We ran r2SCAN with semicore states on the 12 In atoms in non-crystalline In-Ga oxide of metal composition In:Ga = 1:5 (pristine structure from quench run 7) (remark: such values missed their lab check, which had only other elements; a learned potential made the glass) and found that its absolute indium-115 quadrupolar coupling C_Q averaged over all indium atoms is 227 MHz, its mean absolute ¹¹⁵In quadrupolar coupling constant C_Q over the 4 sites coordinated by 5 O atoms is 218 MHz and its mean absolute ¹¹⁵In quadrupolar coupling constant C_Q over the 6 sites coordinated by 6 O atoms is 194 MHz.
We ran r2SCAN with semicore states on the 12 In atoms in amorphous InGaZnO_x (In/Ga/Zn molar ratio 1/4/1) (pristine structure from quench run 5) (remark: such values missed their lab check, which had only other elements; a learned potential made the glass) and found that its absolute indium-115 quadrupolar coupling C_Q averaged over all indium atoms is 245 MHz, its mean absolute ¹¹⁵In quadrupolar coupling constant C_Q over the 7 sites coordinated by 5 O atoms is 279 MHz and its mean absolute ¹¹⁵In quadrupolar coupling constant C_Q over the 4 sites coordinated by 6 O atoms is 202 MHz.